C8H24Cl2CuN4O8 (P-1, #2); r2SCAN+rVV10; m(Cu): 0.60 μ_B
NiFeO5P (Pnma, #62); r2SCAN+U shifted to the HSE06 gap; n∞: 1.91; high-frequency dielectric constant: 3.64; index of refraction n for 589 nm light: 1.97; birefringence Δn at long wavelengths: 0.131; birefringence at a wavelength of 589 nm: 0.178; Abbe number: 19
CuCo5Se8 (F-43m); r²SCAN; mean atoms-in-molecules (AIM) basin volume for Cu: 14.8 Å3; mean atoms-in-molecules (AIM) basin volume for Co: 11.0 Å3; mean atoms-in-molecules (AIM) basin volume for Se: 22.2 Å3
Na2KCl3 (P-3m1, #164); r²SCAN; distance to the convex hull: 17 meV per atom; cohesive energy (E_coh): 3.28 eV/atom; density: 2.13 g/cm3
AlLaBaTe4 (P2_1/m, #11); r2SCAN+rVV10; mean Bader effective charge QB of Ba: 1.45 e; mean Bader effective charge QB of La: 1.77 e; mean Bader effective charge QB of Al: 2.03 e; mean Bader effective charge QB of Te: -1.31 e
Mg14ZnFeO16 (P4/mmm); r2SCAN+U; distance to the convex hull: 10 meV per atom; density: 3.97 g/cm3
AuRhMg3 (Cmcm, #63); r²SCAN; real part of the relative permittivity at 633 nm: -5.6; ε2 at 633 nm: 12
YLiCsI5 (C2/c, #15); r2SCAN+rVV10; computed energy band gap: 3.4 eV
ordered inverse spinel MnMg2O4; r2SCAN+U; m(Mn): 2.62 μ_B
NaCo3H2As3O12 (C2/c, #15); r2SCAN+U; ΔE to next VB (same spin): 0.00 eV
Nb2MnRh3 (Cmmm); r²SCAN; mean imaginary part of the interband dielectric function from 800 to 2500 nm: 39
Hf4GaAsN2 (P-6m2); r²SCAN; unscreened Drude plasma frequency ħω_p: 3.63 eV; smallest principal Drude plasma energy ħω_p: 2.66 eV; lowest bulk plasmon energy: 19.34 eV; αs (opaque sample): 43 %; fraction of daylight transmitted by a 10-nm-thick film: 24 %; spectral width of the hyperbolic regime: 0.00 eV
ZnTlRbF6 (P312, #149); r²SCAN; average volume per atom: 18 Å³/atom
HfTiBiP (P-3m1); r²SCAN; mean atoms-in-molecules (AIM) basin volume for Hf: 14.7 Å3; mean atoms-in-molecules (AIM) basin volume for Ti: 11.0 Å3; mean atoms-in-molecules (AIM) basin volume for Bi: 31.4 Å3; mean atoms-in-molecules (AIM) basin volume for P: 23.1 Å3
Hf2Zn3In (Fmmm); r²SCAN; average volume per atom: 18 Å³/atom
La2Cu2Ge3 (Cmcm); r²SCAN; interband contribution to ε2 at 3 eV: 16; interband contribution to ε2 at 5 eV: 11
Bi2Pd4Ba3As2 (P-3m1, #164); r2SCAN+rVV10; bare plasma frequency ωpl: 3.74 eV; root-mean-square Fermi velocity: 5.64 ×10⁵ m/s; ρ·λ: 22.9 ×10⁻¹⁶ Ω m²; min. plasma freq.: 0.51 eV; plasma frequency along the direction where it is highest: 4.57 eV; ρλ product along the best axis: 15.4 ×10⁻¹⁶ Ω m²
W2MoMnB4 (Pmm2); r²SCAN; formation energy per atom: -0.4 eV/atom
PuCsCl4 (P2_1/c, #14); r2SCAN+U; electric field gradient Vzz at Cs: -6.00 ×10²¹ V/m²; EFG asymmetry (Cs): 0.63; abs(CQ) for Cs: 0.497 MHz; highest NQR transition frequency for Cs: 0.102 MHz
YMgSn3 (Pbcm); r²SCAN; Y 4d PDOS at EF (states/eV/Y atom): 0.51; Sn 5s PDOS at EF (states/eV/Sn atom): 0.049; Sn 5p PDOS at EF (states/eV/Sn atom): 0.47
U3SrRb4O12 (Im-3m, #229); r2SCAN shifted to the HSE06 gap + spin-orbit coupling; photon energy hν at the 10 per micron onset of direct absorption: 4.14 eV; coefficient of direct absorption for 589 nm light: 0.00 per μm; ideal PCE at 0.5 μm absorber thickness (direct transitions only): 1.2 %
Cs2SnAs2O6 (P-3m1); r²SCAN; distance to the convex hull: 11 meV per atom; cohesive energy (E_coh): 4.17 eV/atom; density: 5.18 g/cm3; formation energy with SOC: -1.676 eV/atom
olivine-type InYbCaS4; r2SCAN+rVV10; NN In–S separation: 2.42 Å; NN Yb–S separation: 2.71 Å; NN Ca–S separation: 2.80 Å
MgMo2O10P2 (P1, #1); r2SCAN+U; electron effective mass along [011]: 0.54 m_e
AlK6P3 (P2_1/m, #11); r2SCAN+rVV10; average volume per atom: 29 Å³/atom
spinel Rh2MgO4; r²SCAN; shear modulus: 57.6 GPa; elastic modulus (E): 157 GPa; Poisson ratio (ν): 0.36; density: 6.26 g/cm3; B: 188 GPa; AU: 0.24
VNiNa2S4 (P-1, #2); r²SCAN; electron effective mass: 16.00 m_e
IrMg2 (I4/mmm, #139); r²SCAN; electric field gradient Vzz at Mg: 0.81 ×10²¹ V/m²; EFG asymmetry (Mg): 0.00; abs(CQ) for Mg: 3.91 MHz; highest NQR transition frequency for Mg: 1.17 MHz
CdNa4P2 (R-3m, #166); r2SCAN+rVV10; band-gap shift per unit pressure: 73.2 meV/GPa; computed bandgap volume deformation potential αV: -1.94 eV; computed hydrostatic deformation potential of the lowest direct gap (dE/d ln V): -2.09 eV; B: 26.5 GPa
CdHgAsBr (Pmma, #51); r2SCAN+rVV10; B0: 27 GPa
In2AgMgSr (Imm2, #44); r²SCAN; ratio of absorption cross-section to particle volume for a small sphere suspended in water at wavelengths of 400 to 700 nm: 19 μm²/μm³; ratio of absorption cross-section to particle volume for a small sphere suspended in water at wavelengths of 700 to 1350 nm: 7.2 μm²/μm³
SnTi2 (I4/mmm, #139); r²SCAN; electronic density of states at the Fermi level N(EF): 0.73 per eV per atom